Computed values

DFT (r2SCAN) run on non-crystalline InGaZnO4, O atom (bonded to 1 Ga and 2 Zn; 3.16 Å from the defect) at interstitial H (charge -1; as a hydroxyl; nearest metals Ga at 2.6 Å, Zn at 2.6 Å, Zn at 2.7 Å, In at 3.0 Å and Ga at 3.2 Å) (remark: not checked against measurements; a learned potential made the glass; it may ionize in a larger cell; metals trap two of the electrons, and in HSE06 such forms are almost never as stable as charge +1; includes a lasting rearrangement of the glass; without the cell's charged background, about 0.2 eV higher per unit of positive charge; with the core hole its sign may differ) finished: initial-state ΔBE(O 1s) vs. the O mean in the defect-free film = -0.04 eV, O 1s binding energy shift in the initial-state approximation, relative to the same atom without the defect = -0.06 eV